Calculations on the etch step (*Ge)2(*GeH)GeBr + H2O(g) → (*Ge)2GeBr(OH) + *GeH2 (H2O breaking the Ge-Ge dimer bond) on Ge(100)-2×1 with the dangling bond of every dimer atom saturated by one H (supercell cross-section 1.28 nm²) with transition-state theory on HSE06-D3(BJ)//r²SCAN+rVV10 (remark: r2SCAN+rVV10 missed its lab check on barriers) yield a log10 of the elementary-step rate per free surface site in s⁻¹ from the gas at p = 1 Torr and T = 25 °C of -17.1, a log10 of the elementary-step rate per free surface site in s⁻¹ from the gas at p = 1 Torr and T = 250 °C of -8.7, a log10 of the elementary-step rate per free surface site in s⁻¹ from the gas at p = 1 Torr and T = 600 °C of -4.2, a log10(k/s⁻¹) for barrier crossing from the adsorbed state at 25 °C of -11.3 and a log10(k/s⁻¹) for barrier crossing from the adsorbed state at 250 °C of -1.5. With collision-limit rate theory on ωB97M-V//ωB97X-D3(BJ), we obtain for the gas-phase ligand exchange Rh(hfac)(CO)2 + SiH3N(CH3)2 → Rh(N(CH3)2)(CO)2 + SiH3OC(CF3)(CHC(CF3)(O)) (hfac: hexafluoroacetylacetonate) (remark: not checked against measurements; no saddle was found, and the real rate may be far lower) a log10 of an upper bound on the high-pressure-limit rate coefficient in cm³ molecule⁻¹ s⁻¹ at 100 °C of -29.9, a log10 of an upper bound on the high-pressure-limit rate coefficient in cm³ molecule⁻¹ s⁻¹ at 200 °C of -25.3, a log10 of an upper bound on the high-pressure-limit rate coefficient in cm³ molecule⁻¹ s⁻¹ at 300 °C of -22.3 and a log10 of an upper bound on the high-pressure-limit rate coefficient in cm³ molecule⁻¹ s⁻¹ at 400 °C of -20.2. Calculations on gaseous Zr(MeCp)Me(OMe) (name: methoxo(methyl)(methylcyclopentadienyl)zirconium) with binary-encounter-Bethe (BEB) theory on G0W0 levels//ωB97X-D3(BJ) (remark: not checked against measurements) yield a σ$_{ion}$ (total, electron impact, 8 eV) of 0.513 Å², a σ$_{ion}$ (total, electron impact, 10 eV) of 1.54 Å², a σ$_{ion}$ (total, electron impact, 12 eV) of 3.17 Å², a σ$_{ion}$ (total, electron impact, 15 eV) of 6.42 Å², a σ$_{ion}$ (total, electron impact, 20 eV) of 12.7 Å² and a σ$_{ion}$ (total, electron impact, 30 eV) of 21.4 Å². With HISS, we obtain for interstitial O near the interfaces of the Si(110)/SiO$_{2}$/HfO$_{2}$ stack (interface 1: SiO$_{2}$/top Si(110) face, depth into amorphous SiO$_{2}$: 0.7 Å, bonded neighbors: 2 Si (charge 0), 2 Si (charge -2)) (remark: one site in one model; a metastable level in HSE06; its rebonding leaves an atom further out short of a bond; its depth differs with its charge; the same calculation in HSE06 missed its lab check) a (-1/-2) charge transition level above the Si VBM of 1.38 eV. Calculations on Zn$_{\mathrm{i}}$ in ordered Mg$_{0.75}$Cd$_{0.25}$Te in P$\bar{4}$3m, No. 215 (ordered alloy) with G0W0 from r²SCAN + r²SCAN+rVV10 relaxation energies (remark: a lower state may be missing; spin-orbit coupling matters here, and is left out; the host's gap may be too narrow; not converged with the cell's size; not checked against measurements) yield a (+2/0) charge transition level above the VBM of 1.94 eV. Calculations on Au$_{\mathrm{i}}$ in NbSi$_{2}$ in P6$_{2}$22, No. 180 with r2SCAN yield a q$_{Bader}$(Au) of -2.46 e, an Au site moment, m(Au) of 0 μB, a relaxation volume ΔV$_{rel}$ of 27.4 Å^3, a shortest Au-Si interatomic distance of 2.27 Å and a shortest Au-Nb interatomic distance of 2.75 Å. With LAK on r²SCAN geometries, we obtain for a Zn atom (bonded to 4 O; 3.52 Å from the defect) at interstitial H (charge -1; as H on metal; nearest metals Zn at 1.6 Å, In at 1.9 Å, In at 3.1 Å, In at 3.3 Å and Zn at 3.5 Å) in a-In–Ga–Zn–O with cation ratio In:Ga:Zn = 2:1:3 (remark: such values missed their lab check; a learned potential made the glass; usually not the lowest form at this charge) a C_Q(⁶⁷Zn) of 21.5 MHz. With HSE06, we obtain for the (P$_{\mathrm{N}}$–Ga$_{\mathrm{i}}$) defect complex in GaN (lowest-energy configuration for each charge state) (remark: not checked against measurements) a defect relaxation volume in charge state +1 at E$_{F}$ = E$_{VBM}$ of 32.8 Å^3, a ΔV$_{rel}$ (q = +1, E$_{F}$ = E$_{C}$) of 38.9 Å^3, a slope of defect formation energy vs. (001) biaxial tensile strain, charge state +1, Fermi level at VBM of -414 meV/%, a strain derivative of the defect formation energy for uniaxial stress along [100] (tensile strain positive), charge state +1, E$_{F}$ at the VBM, minimum over defect orientations of -197 meV/% and a strain coefficient of the formation energy (tension positive) for uniaxial loading along [100] with free lateral relaxation, most positive over orientations, charge +1, Fermi level at E$_{V}$ of -84 meV/%. Calculations on strontium and silicon co-doped zinc blende GaN, 16.7 at.% Sr and 16.7 at.% Si on the cation sublattice (zero external stress, random alloy modelled by one Ga$_{32}$Sr$_{8}$Si$_{8}$N$_{48}$ SQS) with r²SCAN+rVV10 yield a volume/cation of 24.35 Å^3. With r²SCAN molecular dynamics, we obtain for the recoil ejection of HfF4 from the surface of fluorinated monoclinic HfO2(-111), with 18.3 F per nm², then modified (O replaced by 2 F: 2.3 per nm²) (outward-normal kick to the whole HfF$_{4}$ group incl. shared ligands, 3 Hf-F and 2 F-Hf bonds to the surface, Hf 1.52 Å below the highest atom, 1.31 nm² cell, 0 K, single trajectory at 10.42 eV recoil) (remark: may be off, as the trajectory didn't conserve energy well) a net potential-energy increase ΔE$_{p}$ after 286.74 fs of 4.86 eV, a net potential-energy increase ΔE$_{p}$ after 398.74 fs of 6.60 eV and a net potential-energy increase ΔE$_{p}$ after 436.27 fs of 6.16 eV. With r²SCAN + Landauer transport, we obtain for Sn substituting for Al at the Σ3 (111)[1-10] symmetric tilt grain boundary in CsCl-type NiAl (7.04 solute atoms per nm²) (remark: this method missed its lab check on pure metals' clean boundaries; may not be converged) a change in specific resistance relative to the clean grain boundary of -0.059 fΩ m², a specific resistance of 0.640 fΩ m², a mean reflection coefficient for electrons of 40.9 % and an area-normalised Landauer conductance, G/A of 0.6383 ×10¹⁵ S/m². With r²SCAN with a full core hole, we obtain for an O atom (of a hydroxyl; neighbours Zn at 1.99 Å (which has 4 O), In at 2.30 Å (6 O), In at 2.46 Å (6 O); H at 0.983 Å; 0.98 Å from the defect) at interstitial H (charge +1; as a hydroxyl; nearest metals Zn at 2.4 Å, Zn at 2.6 Å, In at 2.7 Å, In at 2.9 Å and In at 2.9 Å) in amorphous InZnO_x (In/Zn = 2/1) (remark: such values missed their lab check; a learned potential made the glass) a ΔE$_{onset}$ (O K-edge XAS, relative to the same atom without the defect) of 2.22 eV and a defect-induced shift of the same atom's O K-edge absorption centroid of 0.86 eV. With r²SCAN-D4/SMD//B3LYP-D4, we obtain for aqueous acid attack by H$_{3}$O⁺ on cluster-modeled InP (In(OH)$_{2}$(H$_{2}$O)-PH$_{2}$) with hydrolytic In-P bond rupture (explicit solvation by 6 extra waters, 1 molar etchant, hydrolytic mechanism) (remark: this method missed its lab check; the metal has fewer neighbors than in many solids, so may react far more easily than its film; the metal may hold too few waters; ωB97M-V's barriers on metals are below measured ones) a Gibbs energy of activation at 25 °C taken as the largest increase from the reactants or any preceding minimum of 71.8 kJ/mol and a log10 of the per-bond transition state theory rate in s⁻¹ at 25 °C in 1 M etchant of 0.2. With PBEsol ΔSCF on r²SCAN+rVV10 geometries, we obtain for a Si atom (bonded to 4 O, and to O of the surface) of intact adsorbed Si(OEt)4 on clean monoclinic ZrO$_{2}$($\bar{1}$11) surface (coverage = 0.75/nm2) (remark: not checked against measurements) a core-level Si 2p3/2 binding-energy shift (relative to Si bonded to 4 O in gaseous Si(OEt)4) of 0.44 eV. Calculations on an O atom (bonded to 3 In at 2.07 to 2.11 Å) in amorphous In$_{2}$O$_{3}$ (undefected host, quenched structure no. 5) with r2SCAN (remark: such values missed their lab check; a learned potential made the glass) yield a nuclear quadrupole coupling constant C_Q of ¹⁷O of 6.04 MHz and a η (EFG) of 0.24. Calculations on the etch step (*Si)(*SiH)SiBr2 + Br2(g) → (*SiH)SiBr3 + *SiBr (Br2 breaking the Si-Si back bond; once the site has reacted with 1 HBr) on H-terminated Si(110) (one H per surface Si atom) (supercell cross-section 1.25 nm²) with HSE06-D3(BJ)//r²SCAN+rVV10 (remark: its k-points omit Γ, so the gap may be too wide; the group breaks off before the etchant binds) yield a theoretical thin-slab band gap including surface states at the transition state of 1.33 eV.